compound & space group & case & method & remark & result \\
\hline
HfO2(-111) (monoclinic, hydroxylated, 2.3 terminal OH nm⁻² + 2.3 bridging OH nm⁻²) & - & surface O atom (bonded to 3 Hf, and to Mo of the adsorbate; 1.5 Å below the adsorbate-free surface's top heavy atom) beside the adsorbed product of the step O-MoO2Cl* + H2O → O-MoO2(OH)* + HCl (earlier: MoO2Cl2 binds at O-H and loses Cl as HCl), surface coverage 0.76 nm⁻² & r2SCAN on r2SCAN+rVV10 geometries & the product may have lower forms & Bader charge on O in the ground state -1.32 e; net Bader charge of the core-ionized oxygen atom, core-hole charge included -0.82 e \\
Cl-atom loss on electron ionization of gaseous NbCl5(OH2) (products: NbCl4(OH2)⁺ + Cl + 2 e⁻) & - & - & r2SCAN-D4//ωB97X-D3(BJ) & not checked against measurements & minimum energy thermochemically required for the reaction at 0 K 10.38 eV \\
gaseous WF2Cl3⁻ & - & triplet, anion of: trichlorodifluorotungsten & ωB97X-D3(BJ) & - & ∠(Cl–W–F)_max 120 degrees; angle subtended at W by two F atoms 121 degrees \\
second transition state in the aqueous cleavage of the In-O bond of In(OH)2(H2O)-OGa(OH)2(H2O) (a cluster model of an oxide of In, Ga, Zn or Sn, such as IGZO or ITO) by H2O2 (keeping its O-O bond) & - & 3 further explicit waters, etchant at 1 mol/L, a path on which the metal first binds the new group; at this point: 2 H transfers & ωB97M-V/SMD//B3LYP-D4 & - & Wiberg bond index of the In–O bond to the leaving group 0.35; IAO atomic charge at the In centre 1.58 e; q_IAO(leaving O) -0.87 e \\
the gas-phase dissociation Si(OH)2(OEt)2 → Si(OH)(OEt)2 + OH & - & - & ωB97M-V//ωB97X-D3(BJ) & not checked against measurements & BDE(0 K) 5.94 eV \\
Cl2 on Si(100)-(2×1) where every dimer carries one NH2 on one atom and one H on the other, the NH2 always on the same side of the row & - & undissociated, 0.85 molecules/nm² & rev-vdW-DF2//r2SCAN+rVV10 & not checked against measurements; at best metastable, as a reacted form is lower in r2SCAN+rVV10 & adsorption energy E_ads (negative = exothermic) -0.69 eV \\
aluminium nitride & No. 216 & 1/6[11-2](111) slip, twinning-type slip in the glide set, adjacent to an intrinsic stacking fault & HSE06 on r2SCAN geometries & not checked against measurements & unstable stacking fault energy γ_usf relative to the perfect crystal, relaxed only along the fault normal 2198 mJ/m²; total fault energy after complete slip with respect to the perfect lattice (normal relaxation only) -186 mJ/m² \\
rutile-structured TiO2 with 1 magnesium substituted for titanium and 2 interstitially incorporated hydrogen per 8 formula units & - & minimum-energy arrangement among those tried, cell and ions relaxed to zero stress, Cm, a ≤ b along the undistorted rutile axes, single-domain state, fixed cell, 0 K & PBEsol & the same calculation in r2SCAN+rVV10 missed its lab check; undoped rutile TiO2 comes out much too soft & mean static dielectric constant ε0 62.1; static k-value in the a direction 41.6; static εr along b 42.2; static permittivity parallel to the c axis 102 \\
single Ru adatom on 1 ML pseudomorphic Ag/W(110) & - & - & r2SCAN+rVV10 & this method missed its lab check on metal adatoms; the clean slab's structure differs between functionals; the added element's arrangement is assumed & adatom adsorption energy, E_ads = E(slab+atom) − E(slab) − E(atom) -3.213 eV \\
Hf3Ge2 & No. 127 & structure optimized with r2SCAN & PBEsol + Boltzmann transport with a constant relaxation time & the same calculation in r2SCAN missed its lab check on Hall coefficients for a constant mean free path; a component's sign depends on the scattering that is assumed & ordinary Hall coefficient for B ∥ a and ωcτ ≪ 1 at 295 K (RH < 0 for electrons) 0.949 ×10⁻¹⁰ m³/C; low-field ordinary Hall coeff. (295 K, B ∥ c, n-type negative) 2.66 ×10⁻¹⁰ m³/C; ordinary RH at 295 K (low-field limit, directional average, negative if electron-like) 1.52 ×10⁻¹⁰ m³/C \\
niobium disilicide & No. 180 & free-standing wire, 0.48 nm across and running along [2-1-10],, modeled as a periodic Nb2Si4 cell of 6 atoms & r2SCAN & - & fractional coordination loss 1 − ⟨Z⟩/Z_bulk of the ideal cut (neighbors within 3.14 Å) 53 %; share of atoms with fewer nearest neighbours than in the bulk (ideal cut) 100 % \\
α-quartz SiO2 & P3221 & vacancy of Si, net spin 1 μB at charge -3 and 0 μB at charge -4, in a metastable form at charge -4 & HSE06 & an unsure charge correction; such energies were too low in their lab check & vertical photoluminescence energy for electron capture at charge -3 0.33 eV; vertical absorption energy for exciting an electron from the defect at charge -4 to the conduction band 3.45 eV; vertical optical emission energy, defect to valence band, charge -4 before capture 4.37 eV; vertical excitation energy from the VBM to the defect level, initial charge state -3 7.49 eV \\